Relaxed structures from a DFT study of Hf on N's site in free-standing monolayer h-BN

They can include metastable forms and reference structures, such as a clean host or a free molecule. Learned potentials proposed many of the starting structures, and made any amorphous part.

A slab (B81HfN80, charge +2, net moment 3 μB), relaxed in HSE06:
162
Lattice="22.4557 0 0 -11.2278 19.4472 0 0 0 16" pbc="T T F"
N 4.991 10.084 6.949
B 3.744 10.806 6.947
N 3.742 12.245 6.948
N 6.238 12.243 6.949
B 4.989 12.963 6.947
B 2.519 4.355 7.044
N 2.499 5.769 7
N 4.993 5.764 7.029
N 7.488 5.764 7.049
B 1.25 6.497 7.015
B 3.756 6.497 6.994
B 6.248 6.489 7.017
B 8.74 6.485 7.04
N 1.246 7.922 6.991
N 3.745 7.925 6.967
N 6.24 7.923 6.983
N 8.735 7.923 7.013
B -0.003 8.65 7.024
B 4.997 8.649 6.963
B 7.491 8.644 6.986
B 9.984 8.641 7.024
B 2.498 8.65 6.965
N -0.002 10.083 7.007
N 2.494 10.084 6.957
N 7.487 10.083 6.97
N 9.982 10.082 7.014
B -1.251 10.806 7.035
B 1.246 10.807 6.977
B 6.24 10.803 6.953
B 8.735 10.799 6.987
B 11.229 10.796 7.041
N -1.251 12.245 7.033
N 1.245 12.245 6.978
N 8.734 12.242 6.984
B -0.003 12.967 7.009
B 2.493 12.966 6.964
B 7.484 12.956 6.963
B 9.98 12.952 7.019
N -0.004 14.407 7.022
N 2.493 14.407 6.978
N 4.99 14.406 6.956
N 7.484 14.402 6.967
N 9.98 14.402 7.03
B 1.245 15.127 7.008
B 3.739 15.125 6.976
B 6.233 15.12 6.965
B 8.726 15.107 6.995
N 1.245 16.569 7.032
N 3.742 16.569 7.006
N 6.238 16.567 6.991
N 8.728 16.559 7.001
B 9.964 17.249 7.046
B 2.491 17.288 7.034
B 4.983 17.286 7.023
B 7.473 17.277 7.015
B 9.982 0.004 7.114
B 12.474 0.003 7.085
B 14.964 0.003 7.095
B 17.45 0.001 7.133
N 9.98 1.444 7.117
N 12.477 1.443 7.104
N 14.976 1.442 7.133
B 8.74 2.167 7.129
B 11.231 2.164 7.106
B 13.722 2.164 7.122
N 1.243 3.627 7.052
N 3.741 3.605 7.146
N 6.239 3.605 7.135
N 8.734 3.604 7.106
N 11.23 3.603 7.101
N 13.727 3.602 7.131
B 5.008 4.336 7.099
B 7.497 4.329 7.095
B 9.986 4.325 7.089
B 12.477 4.324 7.108
N -0.003 5.764 7.099
N 9.983 5.763 7.065
N 12.478 5.762 7.097
N 14.973 5.76 7.147
B -1.256 6.495 7.133
B 11.232 6.483 7.07
B 13.723 6.482 7.112
N -3.741 7.918 7.134
N -1.25 7.921 7.083
N 11.23 7.922 7.053
N 13.725 7.921 7.098
N 16.219 7.92 7.132
B -2.501 8.647 7.096
B 12.477 8.64 7.07
B 14.97 8.64 7.109
B 17.463 8.642 7.123
N -4.991 10.081 7.106
N -2.497 10.082 7.071
N 12.476 10.081 7.066
N 14.971 10.081 7.102
B -3.746 10.804 7.087
B 13.723 10.797 7.09
B 16.216 10.8 7.108
N -6.24 12.243 7.119
N -3.746 12.245 7.088
N 11.228 12.241 7.051
N 13.722 12.242 7.108
B -4.992 12.961 7.116
B -2.498 12.965 7.067
B 12.475 12.951 7.097
B 14.969 12.956 7.132
N -4.995 14.407 7.142
N -2.5 14.408 7.082
N 12.472 14.403 7.138
B -3.744 15.124 7.125
B -1.25 15.127 7.06
B 11.224 15.103 7.102
N -1.252 16.569 7.081
N 11.224 16.566 7.148
B -2.495 17.288 7.124
B -0.002 17.289 7.065
N -2.499 18.731 7.141
N -0.002 18.73 7.086
N 2.495 18.73 7.069
N 4.99 18.729 7.082
N 7.482 18.728 7.099
N 9.956 18.718 7.053
B 7.492 0.005 7.179
N 7.483 1.445 7.17
N 17.476 1.44 7.208
B 6.253 2.172 7.187
B 16.214 2.164 7.18
N 16.224 3.6 7.199
B 14.969 4.324 7.158
B 17.46 4.325 7.233
B -0.009 4.355 7.17
N -2.489 5.753 7.208
N 17.469 5.758 7.199
B 16.215 6.483 7.158
B 18.708 6.484 7.18
N -7.49 14.405 7.172
B -6.238 15.117 7.181
B 13.721 15.107 7.19
N -6.245 16.568 7.223
N -3.749 16.57 7.15
B -4.987 17.285 7.199
N -4.995 18.732 7.222
B 8.699 19.438 7.171
B 5.006 0.003 7.262
N 4.985 1.447 7.264
B 3.777 2.188 7.27
B 18.704 2.165 7.292
B 1.3 2.263 7.262
N 18.723 3.596 7.302
B 19.952 4.327 7.292
N -8.741 16.568 7.266
B 12.469 17.243 7.272
B -7.48 17.271 7.264
N -7.49 18.73 7.291
B -8.707 19.432 7.296
B 11.165 19.35 7.264
N 2.47 1.442 7.369
N 19.987 1.426 7.37
N -1.221 3.585 7.369
N -9.994 18.748 7.372
B 21.169 2.183 7.534
Hf 0.687 1.044 9.053

A slab (B81HfN80, charge +2, net moment 1 μB), relaxed in HSE06:
162
Lattice="22.4557 0 0 -11.2278 19.4472 0 0 0 16" pbc="T T F"
N 2.509 5.785 7.03
N 4.999 5.769 7.042
B 3.764 6.507 7.011
B 6.254 6.492 7.026
N 1.248 7.928 7.033
N 3.749 7.933 6.98
N 6.244 7.925 6.987
N 8.739 7.922 7.027
B 7.495 8.644 6.992
B 9.988 8.639 7.044
B 2.5 8.654 6.992
B 5.001 8.652 6.97
N 2.494 10.087 6.985
N 4.992 10.087 6.957
N 7.489 10.082 6.974
N 9.985 10.079 7.028
B 1.245 10.81 7.021
B 3.744 10.808 6.967
B 6.241 10.802 6.959
B 8.737 10.795 6.993
N 1.243 12.247 7.027
N 3.74 12.246 6.974
N 6.236 12.241 6.958
N 8.734 12.238 6.988
B 9.98 12.946 7.027
B 2.491 12.967 7.005
B 4.987 12.962 6.968
B 7.483 12.951 6.971
N 2.491 14.408 7.027
N 4.987 14.405 6.986
N 7.48 14.395 6.982
N 9.979 14.394 7.041
B 3.736 15.125 7.02
B 6.23 15.116 6.993
B 8.722 15.095 7.012
N 8.72 16.544 7.032
N 6.234 16.563 7.034
N 8.738 3.604 7.146
B 5.016 4.341 7.132
B 7.502 4.331 7.124
B 9.991 4.325 7.132
B 2.535 4.374 7.099
N 7.493 5.765 7.066
N 9.987 5.762 7.1
B 1.254 6.503 7.063
B 8.745 6.485 7.061
B 11.236 6.481 7.112
N 11.234 7.92 7.088
B 12.481 8.637 7.113
B -0.002 8.652 7.079
N -2.497 10.084 7.143
N -0.003 10.085 7.063
N 12.479 10.078 7.102
B -1.252 10.808 7.101
B 11.232 10.792 7.062
B 13.725 10.794 7.134
N -1.253 12.247 7.101
N 11.23 12.237 7.066
N 13.723 12.239 7.146
B 12.476 12.946 7.122
B -2.5 12.967 7.138
B -0.005 12.968 7.069
N -0.007 14.409 7.087
B -1.253 15.129 7.131
B 1.242 15.128 7.069
B 11.223 15.093 7.126
N 1.242 16.569 7.099
N 3.74 16.568 7.062
B 9.955 17.226 7.092
B -0.005 17.289 7.137
B 2.489 17.288 7.1
B 4.98 17.284 7.08
B 7.47 17.27 7.064
N 2.493 18.729 7.141
N 9.941 18.683 7.146
B 7.489 0.007 7.244
B 9.98 0.004 7.182
B 12.473 0.003 7.158
B 14.963 0.001 7.169
N 7.484 1.447 7.224
N 9.981 1.444 7.178
N 12.479 1.442 7.176
N 14.977 1.44 7.213
B 6.255 2.176 7.24
B 8.742 2.167 7.181
B 11.232 2.164 7.169
B 13.725 2.162 7.197
N 3.751 3.614 7.204
N 6.244 3.608 7.171
N 11.234 3.602 7.158
N 13.73 3.6 7.204
N 1.269 3.661 7.16
B 12.481 4.322 7.171
B 14.973 4.321 7.236
N 0.001 5.771 7.174
N 12.482 5.76 7.154
N 14.978 5.758 7.222
B -1.254 6.498 7.21
B 13.728 6.48 7.175
B 16.22 6.48 7.237
N -3.739 7.916 7.215
N -1.248 7.924 7.152
N 13.728 7.918 7.155
N 16.223 7.917 7.207
B -4.99 8.64 7.2
B -2.499 8.648 7.171
B 14.973 8.638 7.173
N -4.99 10.08 7.179
N 14.973 10.079 7.161
B -3.746 10.805 7.161
B 16.218 10.798 7.172
N -6.24 12.243 7.179
N -3.748 12.246 7.16
B -4.994 12.963 7.182
B 14.969 12.954 7.18
N -7.492 14.404 7.221
N -4.999 14.409 7.209
N -2.504 14.41 7.155
N 12.473 14.397 7.166
B -6.242 15.12 7.241
B -3.748 15.127 7.196
B 13.719 15.103 7.233
N -3.755 16.573 7.222
N -1.256 16.571 7.154
N 11.221 16.553 7.191
B -2.499 17.29 7.196
N -2.503 18.733 7.21
N -0.004 18.73 7.158
N 4.988 18.727 7.153
N 7.478 18.722 7.174
B 6.22 19.445 7.211
B 5 0.011 7.348
N 17.478 1.436 7.295
N 4.987 1.454 7.341
B 16.217 2.161 7.264
N 16.228 3.598 7.284
B 17.466 4.321 7.32
B -0.001 4.363 7.272
N -2.484 5.751 7.294
N 17.474 5.755 7.284
B -3.743 6.481 7.264
N -8.746 16.563 7.329
N -6.253 16.573 7.291
B -7.49 17.274 7.341
B -4.993 17.289 7.271
N -5.003 18.737 7.295
B 8.694 19.429 7.267
B 3.782 2.2 7.375
B 18.71 2.159 7.387
B 1.292 2.317 7.448
N 18.729 3.592 7.395
B -2.494 4.323 7.385
B 12.461 17.234 7.355
N -7.506 18.74 7.394
B 11.123 19.343 7.385
N 19.989 1.419 7.475
N -1.213 3.583 7.473
N -10.018 18.728 7.542
B -8.719 19.442 7.469
N 2.478 1.473 7.577
B 21.184 2.172 7.657
Hf 0.654 1.034 9.043

A slab (B81HfN80, charge +1, net moment 2 μB), relaxed in HSE06:
162
Lattice="22.4557 0 0 -11.2278 19.4472 0 0 0 16" pbc="T T F"
Hf -0.125 1.368 6.772
B 1.397 2.247 8.226
N 2.543 1.467 8.603
N 1.294 3.628 8.606
B 2.508 0.032 8.73
B 21.149 2.112 8.659
N -1.216 3.55 8.746
B 0.035 4.317 8.731
N -10.009 18.781 8.744
B 11.156 19.42 8.658
B 3.782 2.182 8.843
B 2.533 4.345 8.845
N 19.935 1.415 8.891
N 3.77 3.617 8.891
B 19.971 4.299 8.887
N -2.481 5.734 8.933
N 0.012 5.742 8.885
B -1.238 6.469 8.944
N -8.75 16.592 8.931
B -7.492 17.301 8.942
B 12.461 17.306 8.885
N -7.496 18.747 8.882
N 9.945 18.717 8.891
B 4.995 0.012 8.965
N 5.004 1.451 8.979
B 18.684 2.156 8.995
N 18.721 3.587 8.96
B 5.014 4.335 9.033
B 17.465 4.318 9.035
N 2.511 5.769 8.981
N 17.473 5.753 9.03
B -3.735 6.469 8.997
B 1.26 6.48 8.967
N -3.736 7.908 9.023
N -1.242 7.905 9.008
N 1.251 7.914 9.044
B -2.491 8.634 9.031
B 0.003 8.636 9.048
B -7.488 12.971 9.05
N -7.495 14.419 9.021
N 12.471 14.417 9.028
B -8.74 15.139 8.995
B -6.244 15.134 9.029
B 11.225 15.127 9.033
N -6.25 16.579 9.006
N 11.22 16.58 8.959
B -4.995 17.293 9.047
B 9.961 17.264 8.994
N -4.996 18.734 9.043
B 8.685 19.42 8.969
B 7.485 0.005 9.108
N 7.49 1.445 9.125
N 17.455 1.434 9.1
B 6.253 2.17 9.072
B 16.205 2.16 9.134
N 6.251 3.609 9.093
N 16.222 3.598 9.102
B 14.971 4.322 9.134
N 5.003 5.77 9.094
N 14.976 5.761 9.116
B 3.759 6.491 9.074
B 13.727 6.484 9.139
B 16.221 6.48 9.074
N 3.749 7.925 9.126
N 13.728 7.924 9.124
N 16.223 7.919 9.07
B -4.986 8.637 9.051
B 2.499 8.641 9.109
B 12.48 8.646 9.141
B 14.974 8.644 9.093
N -4.989 10.079 9.058
N -2.495 10.074 9.062
N -0.001 10.074 9.094
N 2.494 10.079 9.149
N 12.479 10.088 9.124
N 14.973 10.085 9.082
B -6.237 10.805 9.066
B -3.743 10.8 9.066
B -1.249 10.798 9.092
B 1.246 10.799 9.138
B 11.232 10.807 9.138
B 13.725 10.807 9.093
N -6.241 12.248 9.058
N -3.747 12.242 9.077
N -1.252 12.239 9.118
N 11.23 12.25 9.114
N 13.722 12.251 9.069
B -4.993 12.967 9.065
B -2.499 12.962 9.104
B 9.981 12.965 9.133
B 12.475 12.969 9.072
N -4.999 14.411 9.061
N -2.502 14.404 9.117
N 9.979 14.411 9.101
B -3.748 15.127 9.09
B 8.726 15.115 9.134
N -3.751 16.57 9.093
N 8.722 16.561 9.099
B -2.501 17.288 9.137
B 7.467 17.269 9.138
N -2.5 18.729 9.148
N 7.464 18.715 9.099
B 6.214 19.44 9.138
B 9.977 0.001 9.185
B 12.468 0 9.216
N 9.982 1.442 9.193
N 12.474 1.441 9.211
N 14.966 1.439 9.185
B 8.739 2.165 9.17
B 11.228 2.163 9.205
B 13.718 2.162 9.194
N 8.741 3.605 9.18
N 11.233 3.604 9.201
N 13.727 3.602 9.175
B 7.499 4.329 9.153
B 9.988 4.326 9.195
B 12.479 4.325 9.185
N 7.495 5.768 9.171
N 9.988 5.766 9.193
N 12.482 5.764 9.171
B 6.251 6.49 9.154
B 8.742 6.488 9.19
B 11.235 6.486 9.181
N 6.245 7.928 9.181
N 8.74 7.928 9.193
N 11.234 7.927 9.17
B 4.997 8.646 9.17
B 7.493 8.647 9.195
B 9.987 8.647 9.181
N 4.992 10.084 9.193
N 7.49 10.087 9.2
N 9.985 10.088 9.171
B 3.742 10.801 9.186
B 6.24 10.803 9.205
B 8.737 10.805 9.185
N 1.243 12.238 9.167
N 3.739 12.24 9.206
N 6.237 12.243 9.211
N 8.735 12.248 9.174
B -0.005 12.96 9.154
B 2.49 12.959 9.198
B 4.986 12.959 9.217
B 7.484 12.96 9.193
N -0.007 14.401 9.173
N 2.489 14.401 9.214
N 4.984 14.4 9.223
N 7.481 14.402 9.185
B -1.254 15.124 9.153
B 1.24 15.121 9.203
B 3.734 15.119 9.226
B 6.229 15.115 9.206
N -1.255 16.565 9.166
N 1.24 16.563 9.214
N 3.735 16.562 9.228
N 6.228 16.559 9.196
B -0.007 17.285 9.197
B 2.485 17.283 9.225
B 4.977 17.279 9.211
N -0.005 18.726 9.205
N 2.488 18.724 9.223
N 4.979 18.722 9.196
B 3.73 19.445 9.206

A slab (B81HfN80, charge +1), relaxed in HSE06:
162
Lattice="22.4557 0 0 -11.2278 19.4472 0 0 0 16" pbc="T T F"
Hf -0.001 0.949 6.891
B 1.386 2.184 8.187
B 21.07 2.182 8.191
N -1.27 3.593 8.462
N 1.27 3.594 8.462
B 0 4.308 8.506
N 2.559 1.447 8.594
N 19.897 1.446 8.603
B 2.542 0.021 8.725
B 19.914 0.021 8.74
B 2.51 4.322 8.707
B 19.946 4.322 8.704
N 0 5.739 8.68
N -9.98 18.748 8.717
N 9.98 18.747 8.729
B 3.79 2.174 8.799
B 18.667 2.174 8.807
N 3.76 3.607 8.8
N 18.697 3.606 8.8
N -2.498 5.754 8.793
N 2.498 5.754 8.803
B -1.247 6.471 8.772
B 1.248 6.471 8.778
N -8.733 16.573 8.847
N 11.228 16.577 8.812
B -9.973 17.274 8.793
B 9.973 17.273 8.806
B 11.227 19.44 8.823
B 5.011 0.006 8.939
N 5.012 1.444 8.943
B 5.004 4.329 8.925
B 17.452 4.329 8.919
N 4.995 5.764 8.948
N 17.461 5.765 8.933
B 3.746 6.48 8.902
B 18.71 6.481 8.886
N -3.743 7.918 8.917
N -1.246 7.909 8.85
N 1.246 7.909 8.86
N 3.742 7.918 8.94
B -2.494 8.636 8.903
B 0 8.634 8.878
B 2.494 8.636 8.922
N -2.494 10.076 8.939
N 0 10.074 8.931
B 12.476 12.963 8.942
N -7.486 14.409 8.934
N 9.981 14.411 8.912
N 12.475 14.411 8.898
B -8.73 15.121 8.894
B 8.73 15.122 8.92
B 11.228 15.12 8.876
N 8.733 16.573 8.872
B -7.475 17.287 8.895
B 7.476 17.287 8.923
N -7.477 18.733 8.867
N 7.477 18.733 8.89
B 7.495 0.003 9.049
B 17.445 0.007 8.96
N 17.444 1.444 8.956
B 6.258 2.168 9.011
B 16.198 2.168 9.019
N 6.246 3.606 9.004
N 16.21 3.606 9.002
B 7.493 4.328 9.049
B 14.963 4.328 9.043
N 7.488 5.766 9.043
N 14.968 5.766 9.029
B 6.242 6.487 9.005
B 13.72 6.487 9.047
B 16.213 6.487 8.986
N 6.239 7.925 9.011
N 8.734 7.927 9.046
N 11.228 7.928 9.049
N 13.722 7.927 9.028
N 16.217 7.925 8.984
B -4.991 8.642 8.957
B 4.99 8.642 8.986
B 7.487 8.646 9.028
B 9.981 8.646 9.04
B 12.475 8.646 9.03
B 14.969 8.646 9.002
N -4.99 10.082 8.965
N 2.494 10.076 8.961
N 4.99 10.082 8.999
N 7.486 10.086 9.019
N 9.981 10.088 9.017
N 12.475 10.088 9.004
N 14.97 10.086 8.988
B -6.237 10.803 8.975
B -3.741 10.8 8.961
B -1.247 10.798 8.951
B 1.247 10.797 8.963
B 3.741 10.799 8.992
B 6.237 10.803 9.011
B 8.733 10.805 9.009
B 11.228 10.805 8.997
B 13.723 10.805 8.986
N -6.238 12.246 8.968
N -3.742 12.242 8.976
N -1.247 12.239 8.983
N 1.247 12.239 8.996
N 3.743 12.241 9.01
N 6.238 12.246 9.007
N 8.734 12.248 8.985
N 11.228 12.249 8.963
N 13.722 12.248 8.959
B -7.484 12.963 8.955
B -4.989 12.962 8.976
B -2.494 12.961 8.991
B 0 12.96 9.004
B 2.494 12.96 9.016
B 4.989 12.962 9.014
B 7.484 12.963 8.989
B 9.98 12.963 8.956
N -4.991 14.406 8.98
N -2.495 14.403 9.013
N 0 14.401 9.032
N 2.495 14.403 9.037
N 4.991 14.406 9.019
N 7.487 14.409 8.969
B -6.235 15.124 8.957
B -3.74 15.123 9.006
B -1.247 15.122 9.035
B 1.247 15.122 9.048
B 3.74 15.123 9.038
B 6.235 15.124 8.994
N -6.238 16.57 8.953
N -3.742 16.566 9.021
N 6.239 16.57 8.987
B -4.983 17.287 8.994
B 4.984 17.287 9.025
N -4.984 18.728 9.002
N 4.984 18.728 9.027
B 9.983 0.001 9.094
B 12.473 0.001 9.101
B 14.961 0.003 9.067
N 7.495 1.442 9.061
N 9.983 1.442 9.104
N 12.473 1.442 9.108
N 14.961 1.443 9.072
B 8.741 2.165 9.088
B 11.228 2.165 9.109
B 13.715 2.166 9.092
N 8.736 3.605 9.085
N 11.228 3.605 9.104
N 13.719 3.605 9.083
B 9.983 4.327 9.093
B 12.473 4.327 9.091
N 9.981 5.767 9.079
N 12.474 5.767 9.074
B 8.736 6.487 9.059
B 11.228 6.487 9.07
N -1.247 16.564 9.059
N 1.247 16.564 9.07
N 3.743 16.566 9.05
B -2.492 17.285 9.053
B 0 17.285 9.077
B 2.492 17.286 9.072
N -2.492 18.726 9.072
N 0 18.726 9.096
N 2.492 18.727 9.087

A slab (B81HfN80, charge -1), relaxed in r2SCAN+rVV10:
162
Lattice="22.4948 0 0 -11.2474 19.4811 0 0 0 16" pbc="T T F"
Hf 0.002 1.444 6.653
B 1.294 2.192 8.357
B 21.203 2.188 8.354
B 11.245 19.431 8.354
N 2.508 1.444 8.796
N 19.988 1.442 8.795
N -1.253 3.614 8.795
N 1.255 3.615 8.802
N -9.994 18.753 8.792
N 9.993 18.751 8.797
B 2.49 0.006 8.874
B 20.005 0.005 8.882
B 0.001 4.318 8.882
B 3.732 2.156 8.996
B 18.763 2.156 8.985
N 3.749 3.608 9.027
N 18.746 3.607 9.002
B -2.483 4.318 8.981
B 2.484 4.319 9.003
N 11.247 16.595 9.016
B -9.999 17.335 8.986
B 9.999 17.335 8.997
B 4.988 0.001 9.142
N 4.995 1.442 9.132
N 17.501 1.442 9.126
B 4.987 4.322 9.144
B 17.508 4.322 9.108
N -2.496 5.769 9.116
N 0 5.767 9.083
N 2.496 5.768 9.147
B -1.245 6.484 9.141
B 11.248 15.166 9.131
N -8.749 16.599 9.119
N 8.75 16.6 9.144
B -7.504 17.325 9.134
N -7.502 18.762 9.071
N 7.503 18.762 9.087
B 17.508 0.001 9.152
N 7.495 1.442 9.249
N 15 1.442 9.242
B 6.237 2.161 9.195
B 16.258 2.161 9.18
N 6.245 3.606 9.197
N 13.749 3.606 9.245
N 16.249 3.606 9.166
B 7.491 4.325 9.241
B 15.004 4.325 9.209
N 4.996 5.77 9.206
N 14.999 5.771 9.212
N 17.499 5.77 9.156
B -3.741 6.486 9.165
B 1.245 6.483 9.158
B 3.74 6.485 9.211
B 13.75 6.492 9.236
B 16.253 6.489 9.198
N -3.747 7.934 9.218
N -1.248 7.934 9.223
N 1.248 7.933 9.244
N 13.748 7.937 9.241
N 16.248 7.936 9.223
B -4.994 8.655 9.233
B -2.496 8.653 9.241
B 15 8.657 9.237
N 14.998 10.102 9.246
B 13.748 10.826 9.246
N 11.248 12.269 9.24
N 13.747 12.268 9.238
B -7.499 12.993 9.241
B 9.998 12.996 9.24
B 12.497 12.996 9.22
N -7.499 14.434 9.224
N 9.998 14.434 9.196
N 12.497 14.434 9.177
B -8.75 15.163 9.176
B -6.251 15.158 9.238
B 8.751 15.164 9.207
N -6.25 16.597 9.214
B -5.004 17.319 9.241
B 7.505 17.326 9.162
N -5.002 18.76 9.224
N 5.003 18.76 9.241
B 7.492 -0.001 9.257
B 9.996 -0.001 9.302
B 12.5 -0.001 9.305
B 15.004 0 9.265
N 9.997 1.442 9.292
N 12.499 1.442 9.289
B 8.743 2.162 9.27
B 11.248 2.163 9.286
B 13.752 2.162 9.26
N 8.746 3.606 9.266
N 11.248 3.607 9.276
B 9.995 4.327 9.272
B 12.5 4.327 9.259
N 7.496 5.771 9.256
N 9.997 5.771 9.271
N 12.498 5.771 9.253
B 6.242 6.489 9.25
B 8.744 6.492 9.271
B 11.248 6.492 9.264
N 3.747 7.934 9.27
N 6.247 7.935 9.283
N 8.747 7.936 9.282
N 11.248 7.937 9.264
B 0 8.652 9.256
B 2.496 8.652 9.279
B 4.994 8.655 9.292
B 7.495 8.657 9.291
B 9.997 8.659 9.275
B 12.498 8.659 9.253
N -4.998 10.101 9.256
N -2.498 10.1 9.276
N 0 10.1 9.299
N 2.499 10.1 9.317
N 4.998 10.101 9.316
N 7.498 10.102 9.302
N 9.998 10.103 9.275
N 12.498 10.102 9.252
B -6.247 10.824 9.254
B -3.747 10.821 9.274
B -1.249 10.82 9.299
B 1.249 10.82 9.321
B 3.748 10.821 9.327
B 6.247 10.824 9.313
B 8.747 10.826 9.287
B 11.248 10.827 9.257
N -6.248 12.267 9.259
N -3.749 12.266 9.288
N -1.249 12.265 9.319
N 1.25 12.265 9.34
N 3.749 12.266 9.34
N 6.249 12.267 9.317
N 8.748 12.269 9.278
B -4.999 12.989 9.274
B -2.499 12.987 9.307
B 0 12.987 9.334
B 2.5 12.987 9.344
B 5 12.99 9.329
B 7.5 12.993 9.29
N -4.999 14.432 9.272
N -2.499 14.431 9.313
N 0 14.43 9.34
N 2.5 14.431 9.347
N 5 14.432 9.324
N 7.5 14.434 9.27
B -3.751 15.154 9.29
B -1.25 15.152 9.327
B 1.251 15.152 9.343
B 3.752 15.154 9.331
B 6.252 15.158 9.285
N -3.75 16.595 9.283
N -1.25 16.595 9.324
N 1.251 16.595 9.337
N 3.751 16.596 9.316
N 6.251 16.598 9.252
B -2.502 17.317 9.301
B 0 17.317 9.328
B 2.503 17.317 9.321
B 5.005 17.32 9.271
N -2.501 18.759 9.294
N 0 18.759 9.317
N 2.502 18.76 9.304

A slab (B81HfN80, charge -1), relaxed in HSE06:
162
Lattice="22.4557 0 0 -11.2278 19.4472 0 0 0 16" pbc="T T F"
Hf 0.002 1.442 6.62
B 1.294 2.188 8.333
B 21.163 2.187 8.331
B 11.228 19.395 8.33
N 2.505 1.442 8.778
N 19.951 1.442 8.776
N -1.253 3.609 8.779
N 1.253 3.609 8.78
N -9.976 18.718 8.775
N 9.977 18.718 8.775
B 2.486 0.006 8.862
B 19.97 0.005 8.862
B 0 4.31 8.866
B 3.726 2.152 8.988
B 18.73 2.152 8.985
N 3.743 3.601 9.021
N 18.713 3.601 9.016
B -2.479 4.311 8.986
B 2.479 4.311 8.99
N 11.228 16.566 9.015
B -9.981 17.305 8.984
B 9.982 17.305 8.985
N 4.985 1.44 9.135
N 17.47 1.44 9.132
B 4.977 4.314 9.146
B 17.478 4.314 9.139
N -2.492 5.758 9.133
N 0 5.756 9.077
N 2.492 5.758 9.138
B 11.228 15.14 9.14
N -8.734 16.571 9.13
N 8.735 16.571 9.134
B -7.492 17.296 9.148
N -7.49 18.73 9.073
N 7.49 18.73 9.074
B 4.979 0.001 9.151
B 17.477 0.001 9.151
B 6.226 2.157 9.206
B 16.23 2.157 9.203
N 6.234 3.6 9.206
N 16.221 3.6 9.2
N 4.987 5.76 9.208
N 17.469 5.76 9.199
B -3.734 6.474 9.202
B -1.243 6.471 9.152
B 1.243 6.471 9.155
B 3.733 6.474 9.21
N -1.246 7.919 9.248
N 9.981 14.409 9.203
N 12.475 14.409 9.2
B -8.736 15.138 9.201
B 8.736 15.138 9.206
N -6.24 16.569 9.243
N 6.24 16.569 9.249
B 7.492 17.296 9.152
N -4.994 18.727 9.246
N 4.994 18.727 9.248
B 7.478 0 9.283
B 9.978 -0.001 9.338
B 12.478 -0.001 9.338
B 14.978 0 9.284
N 7.481 1.44 9.27
N 9.979 1.44 9.326
N 12.477 1.44 9.325
N 14.974 1.44 9.268
B 8.727 2.158 9.298
B 11.228 2.159 9.324
B 13.729 2.158 9.296
N 8.73 3.6 9.293
N 11.228 3.6 9.317
N 13.725 3.6 9.289
B 7.477 4.317 9.26
B 9.978 4.319 9.308
B 12.478 4.319 9.305
B 14.978 4.318 9.254
N 7.483 5.761 9.275
N 9.979 5.761 9.309
N 12.476 5.761 9.305
N 14.973 5.761 9.267
B 6.23 6.478 9.262
B 8.729 6.48 9.3
B 11.228 6.481 9.31
B 13.727 6.48 9.293
B 16.225 6.478 9.252
N -3.74 7.92 9.266
N 1.246 7.919 9.251
N 3.74 7.92 9.275
N 6.235 7.921 9.297
N 8.731 7.923 9.31
N 11.228 7.923 9.312
N 13.724 7.923 9.303
N 16.22 7.921 9.285
B -4.985 8.639 9.291
B -2.491 8.637 9.282
B 0 8.636 9.277
B 2.491 8.637 9.289
B 4.985 8.639 9.303
B 7.482 8.642 9.311
B 9.979 8.644 9.312
B 12.477 8.644 9.308
B 14.974 8.642 9.301
N -4.989 10.083 9.319
N -2.494 10.082 9.326
N 0 10.082 9.33
N 2.494 10.082 9.334
N 4.989 10.083 9.331
N 7.484 10.084 9.321
N 9.98 10.085 9.308
N 12.476 10.085 9.304
N 14.971 10.084 9.31
B -6.236 10.805 9.317
B -3.741 10.802 9.332
B -1.247 10.801 9.342
B 1.247 10.801 9.346
B 3.741 10.802 9.343
B 6.236 10.805 9.329
B 8.732 10.807 9.31
B 11.228 10.808 9.296
B 13.724 10.807 9.302
N -6.238 12.246 9.318
N -3.742 12.244 9.348
N 6.238 12.246 9.33
N 8.733 12.247 9.294
N 11.228 12.247 9.27
N 13.723 12.247 9.286
B -7.486 12.971 9.291
B -4.991 12.967 9.331
B 4.991 12.967 9.342
B 7.486 12.971 9.3
B 9.981 12.974 9.257
B 12.475 12.974 9.254
N -7.486 14.409 9.264
N -4.991 14.407 9.324
N 4.991 14.407 9.333
N 7.487 14.409 9.272
B -6.241 15.132 9.279
B -3.745 15.128 9.339
B 3.745 15.128 9.346
B 6.241 15.132 9.287
N -3.744 16.567 9.325
N 3.744 16.567 9.331
B -4.996 17.29 9.272
B -2.498 17.287 9.341
B 2.498 17.287 9.345
B 4.996 17.29 9.277
N -2.497 18.727 9.328
N 2.497 18.727 9.33
N -1.247 12.244 9.366
N 1.248 12.244 9.37
N 3.743 12.244 9.358
B -2.495 12.965 9.361
B 0 12.964 9.374
B 2.495 12.965 9.368
N -2.496 14.406 9.364
N 0 14.405 9.38
N 2.496 14.406 9.37
B -1.248 15.126 9.372
B 1.248 15.126 9.375
N -1.248 16.566 9.366
N 1.248 16.566 9.369
B 0 17.287 9.364
N 0 18.727 9.353
